DFT results

Q: What does r2SCAN+D4 give for Cd3Sb2S4Br4 (C2/m)?
A: The electron density-of-states effective mass is 0.96 m0, the minimum interband spacing to the next-higher band over near-edge electron states is 0.53 eV, the m*_e along the lightest axis is 0.24 m0, the m*_e along the heaviest axis is 7.52 m0, the CB to CB+1 separation ΔE at the CBM k-point is 0.78 eV and the density of states effective mass of holes m_dh is 5.60 m0.

Task: estimate the r2SCAN+rVV10 result for Cl2Se2Ta (No. 12).
Answer: electron density-of-states effective mass 3.18 m0, m*_e along the lightest axis 0.19 m0, m*_e along the heaviest axis 13.3 m0, CB to CB+1 separation ΔE at the CBM k-point 1.67 eV, density of states effective mass of holes m_dh 2.59 m0 and hole effective mass in the lightest direction 0.67 m0

Q: What does r2SCAN+rVV10 give for barium manganese cadmium antimonide (Ba3Mn2Cd4Sb6) (No. 139)?
A: The electron density-of-states effective mass is 0.43 m0, the m*_e along the lightest axis is 0.17 m0, the m*_e along the heaviest axis is 14.6 m0, the CB to CB+1 separation ΔE at the CBM k-point is 0.19 eV, the density of states effective mass of holes m_dh is 1.75 m0 and the hole effective mass in the lightest direction is 0.24 m0.

Q: What does r2SCAN+rVV10 give for ClHfInS3 (No. 51)?
A: The electron density-of-states effective mass is 1.42 m0, the m*_e along the lightest axis is 0.44 m0, the m*_e along the heaviest axis is 3.86 m0, the CB to CB+1 separation ΔE at the CBM k-point is 0.02 eV, the density of states effective mass of holes m_dh is 1.22 m0 and the hole effective mass in the lightest direction is 0.23 m0.

Q: What does r2SCAN give for lithium bismuth oxide (LiBiO2) (No. 49)?
A: The electron density-of-states effective mass is 0.70 m0, the m*_e along the lightest axis is 0.18 m0, the m*_e along the heaviest axis is 1.95 m0, the CB to CB+1 separation ΔE at the CBM k-point is 0.20 eV, the density of states effective mass of holes m_dh is 2.38 m0 and the hole effective mass in the lightest direction is 0.47 m0.

Task: estimate the r2SCAN+rVV10 result for thallium copper tantalum sulfide (TlCu2TaS4) (No. 40).
Answer: electron density-of-states effective mass 1.95 m0, m*_e along the lightest axis 1.14 m0, m*_e along the heaviest axis 1.64 m0, CB to CB+1 separation ΔE at the CBM k-point 0.13 eV, density of states effective mass of holes m_dh 1.94 m0 and hole effective mass in the lightest direction 0.62 m0

Task: estimate the r2SCAN+rVV10 result for Mg2Sb (P-3m1).
Answer: electron density-of-states effective mass 0.86 m0, m*_e along the lightest axis 0.21 m0, m*_e along the heaviest axis 0.34 m0, CB to CB+1 separation ΔE at the CBM k-point 0.59 eV, density of states effective mass of holes m_dh 0.55 m0 and hole effective mass in the lightest direction 0.09 m0

Task: estimate the r2SCAN+rVV10 result for In2Te3Se2 (C2/m).
Answer: electron density-of-states effective mass 0.25 m0, m*_e along the lightest axis 0.16 m0, m*_e along the heaviest axis 0.36 m0, CB to CB+1 separation ΔE at the CBM k-point 0.57 eV, density of states effective mass of holes m_dh 1.23 m0 and hole effective mass in the lightest direction 0.26 m0

Q: What does r2SCAN+rVV10 give for BrMnS2Sb (No. 12)?
A: The electron density-of-states effective mass is 1.51 m0, the m*_e along the lightest axis is 0.22 m0, the m*_e along the heaviest axis is 5.84 m0, the CB to CB+1 separation ΔE at the CBM k-point is 0.69 eV, the density of states effective mass of holes m_dh is 1.95 m0 and the hole effective mass in the lightest direction is 0.54 m0.

Task: estimate the r2SCAN result for B2Ba2O6Sn (No. 12).
Answer: electron density-of-states effective mass 1.55 m0, m*_e along the lightest axis 0.64 m0, m*_e along the heaviest axis 2.07 m0, CB to CB+1 separation ΔE at the CBM k-point 1.10 eV, density of states effective mass of holes m_dh 3.46 m0 and hole effective mass in the lightest direction 0.62 m0

Task: estimate the r2SCAN+rVV10 result for rubidium silver selenide (RbAg3Se2) (No. 12).
Answer: electron density-of-states effective mass 0.16 m0, m*_e along the lightest axis 0.16 m0, m*_e along the heaviest axis 0.20 m0, CB to CB+1 separation ΔE at the CBM k-point 1.40 eV, density of states effective mass of holes m_dh 2.20 m0 and hole effective mass in the lightest direction 0.27 m0

Q: What does r2SCAN+rVV10 give for In2Se3 (Cc)?
A: The electron density-of-states effective mass is 0.15 m0, the m*_e along the lightest axis is 0.14 m0, the m*_e along the heaviest axis is 0.17 m0, the CB to CB+1 separation ΔE at the CBM k-point is 0.95 eV, the density of states effective mass of holes m_dh is 1.28 m0 and the hole effective mass in the lightest direction is 0.29 m0.
When In2Se3 (phase not stated) is measured, the electron mass is 0.24 m_e.

Q: What does r2SCAN+rVV10 give for strontium magnesium germanide (SrMgGe) (No. 62)?
A: The electron density-of-states effective mass is 0.53 m0, the m*_e along the lightest axis is 0.12 m0, the m*_e along the heaviest axis is 0.95 m0, the CB to CB+1 separation ΔE at the CBM k-point is 0.24 eV, the density of states effective mass of holes m_dh is 0.61 m0 and the hole effective mass in the lightest direction is 0.30 m0.

Task: estimate the r2SCAN result for aluminum tin sulfide (Al2SnS4) (No. 97).
Answer: electron density-of-states effective mass 0.48 m0, m*_e along the lightest axis 0.27 m0, m*_e along the heaviest axis 0.33 m0, CB to CB+1 separation ΔE at the CBM k-point 1.00 eV, density of states effective mass of holes m_dh 0.86 m0 and hole effective mass in the lightest direction 0.71 m0

Task: estimate the r2SCAN+rVV10 result for thallium chromium tin sulfide (TlCrSn2S6) (No. 162).
Answer: electron density-of-states effective mass 1.75 m0, m*_e along the lightest axis 0.60 m0, m*_e along the heaviest axis 6.78 m0, CB to CB+1 separation ΔE at the CBM k-point 0.35 eV, density of states effective mass of holes m_dh 1.25 m0 and hole effective mass in the lightest direction 0.48 m0

Q: What does r2SCAN give for palmierite-type lead orthovanadate?
A: The electron density-of-states effective mass is 11.99 m0, the m*_e along the lightest axis is 4.64 m0, the m*_e along the heaviest axis is 5.47 m0, the CB to CB+1 separation ΔE at the CBM k-point is 0.05 eV, the density of states effective mass of holes m_dh is 7.35 m0 and the hole effective mass in the lightest direction is 1.62 m0.

Q: What does r2SCAN+D4 give for Y2GeBr2 (R-3m)?
A: The electron density-of-states effective mass is 2.98 m0, the minimum interband spacing to the next-higher band over near-edge electron states is 2.24 eV, the m*_e along the lightest axis is 0.26 m0, the CB to CB+1 separation ΔE at the CBM k-point is 2.49 eV, the density of states effective mass of holes m_dh is 2.58 m0 and the smallest separation ΔE_min to the next band for near-edge hole states is 0.00 eV.

Task: estimate the r2SCAN+rVV10 result for As4Ba3Sb2Th3 (No. 164).
Answer: electron density-of-states effective mass 0.73 m0, m*_e along the lightest axis 0.25 m0, m*_e along the heaviest axis 0.27 m0, CB to CB+1 separation ΔE at the CBM k-point 0.67 eV, density of states effective mass of holes m_dh 1.33 m0 and hole effective mass in the lightest direction 0.51 m0

Task: estimate the r2SCAN+D4 result for rhombohedral BiI3 (R-3).
Answer: electron density-of-states effective mass 1.82 m0, minimum interband spacing to the next-higher band over near-edge electron states 0.10 eV, m*_e along the lightest axis 0.69 m0, m*_e along the heaviest axis 3.21 m0, CB to CB+1 separation ΔE at the CBM k-point 0.34 eV and density of states effective mass of holes m_dh 7.41 m0

Task: estimate the r2SCAN+rVV10 result for strontium tin selenide (Sr3SnSe4) (No. 160).
Answer: electron density-of-states effective mass 0.28 m0, m*_e along the lightest axis 0.21 m0, m*_e along the heaviest axis 0.35 m0, CB to CB+1 separation ΔE at the CBM k-point 0.16 eV, density of states effective mass of holes m_dh 0.15 m0 and hole effective mass in the lightest direction 0.14 m0

Q: What does r2SCAN give for sodium palladium oxide (Na2Pd3O4) (No. 71)?
A: The electron density-of-states effective mass is 4.86 m0, the m*_e along the lightest axis is 0.92 m0, the m*_e along the heaviest axis is 44 m0, the CB to CB+1 separation ΔE at the CBM k-point is 0.96 eV, the density of states effective mass of holes m_dh is 2.72 m0 and the hole effective mass in the lightest direction is 0.31 m0.

Q: What does r2SCAN give for CaO3TeY2 (No. 136)?
A: The electron density-of-states effective mass is 6.24 m0, the m*_e along the lightest axis is 1.84 m0, the m*_e along the heaviest axis is 2.40 m0, the CB to CB+1 separation ΔE at the CBM k-point is 0.04 eV, the density of states effective mass of holes m_dh is 4.09 m0 and the hole effective mass in the lightest direction is 0.16 m0.

Task: estimate the r2SCAN result for sulvanite copper niobium sulfide.
Answer: electron density-of-states effective mass 2.73 m0, m*_e along the lightest axis 1.28 m0, m*_e along the heaviest axis 1.28 m0, CB to CB+1 separation ΔE at the CBM k-point 0.71 eV, density of states effective mass of holes m_dh 2.26 m0 and hole effective mass in the lightest direction 0.98 m0

Q: What does r2SCAN give for AgBiCl2S (No. 63)?
A: The electron density-of-states effective mass is 0.692 m0, the m*_e along the lightest axis is 0.199 m0, the m*_e along the heaviest axis is 4.302 m0, the CB to CB+1 separation ΔE at the CBM k-point is 0.86 eV, the density of states effective mass of holes m_dh is 1.604 m0 and the hole effective mass in the lightest direction is 0.928 m0.

Q: What does r2SCAN+rVV10 give for TlOCl (thallium oxychloride) (No. 166)?
A: The electron density-of-states effective mass is 0.20 m0, the m*_e along the lightest axis is 0.21 m0, the m*_e along the heaviest axis is 0.21 m0, the CB to CB+1 separation ΔE at the CBM k-point is 2.19 eV, the density of states effective mass of holes m_dh is 20.26 m0 and the hole effective mass in the lightest direction is 3.43 m0.

Q: What does r2SCAN give for Li4HfTiN4 (P2/m)?
A: The electron density-of-states effective mass is 1.17 m0, the m*_e along the lightest axis is 0.64 m0, the m*_e along the heaviest axis is 2.82 m0, the CB to CB+1 separation ΔE at the CBM k-point is 0.28 eV, the density of states effective mass of holes m_dh is 1.11 m0 and the hole effective mass in the lightest direction is 0.36 m0.

Q: What does r2SCAN+rVV10 give for BaHNa2Sb (No. 123)?
A: The electron density-of-states effective mass is 0.71 m0, the m*_e along the lightest axis is 0.36 m0, the m*_e along the heaviest axis is 0.44 m0, the CB to CB+1 separation ΔE at the CBM k-point is 0.00 eV, the density of states effective mass of holes m_dh is 0.82 m0 and the hole effective mass in the lightest direction is 0.24 m0.

Q: What does r2SCAN give for lithium calcium iron nitride (LiCaFeN2) (No. 12)?
A: The electron density-of-states effective mass is 6.95 m0, the m*_e along the lightest axis is 0.97 m0, the m*_e along the heaviest axis is 6.60 m0, the CB to CB+1 separation ΔE at the CBM k-point is 0.16 eV, the density of states effective mass of holes m_dh is 5.41 m0 and the hole effective mass in the lightest direction is 1.00 m0.

Task: estimate the r2SCAN result for KFe2AsSe (Amm2).
Answer: electron density-of-states effective mass 1.30 m0, m*_e along the lightest axis 1.21 m0, m*_e along the heaviest axis 1.67 m0, CB to CB+1 separation ΔE at the CBM k-point 0.20 eV, density of states effective mass of holes m_dh 14.39 m0 and hole effective mass in the lightest direction 6.43 m0

Q: What does r2SCAN+D4 give for ZnCN2 (I-42d)?
A: The electron density-of-states effective mass is 0.77 m0, the minimum interband spacing to the next-higher band over near-edge electron states is 0.78 eV, the m*_e along the lightest axis is 0.76 m0, the m*_e along the heaviest axis is 0.81 m0, the CB to CB+1 separation ΔE at the CBM k-point is 0.89 eV and the density of states effective mass of holes m_dh is 8.59 m0.

Q: What does r2SCAN give for Ba2FeTaO6 (barium iron tantalate) (No. 166)?
A: The electron density-of-states effective mass is 10.74 m0, the m*_e along the lightest axis is 7.84 m0, the m*_e along the heaviest axis is 37.92 m0, the CB to CB+1 separation ΔE at the CBM k-point is 0.06 eV, the density of states effective mass of holes m_dh is 6.52 m0 and the hole effective mass in the lightest direction is 1.76 m0.

Q: What does r2SCAN+rVV10 give for O6Sb2U (No. 12)?
A: The electron density-of-states effective mass is 26.40 m0, the m*_e along the lightest axis is 5.38 m0, the CB to CB+1 separation ΔE at the CBM k-point is 0.04 eV, the density of states effective mass of holes m_dh is 1.07 m0, the hole effective mass in the lightest direction is 0.63 m0 and the effective hole mass m_h* along the direction of largest mass is 1.90 m0.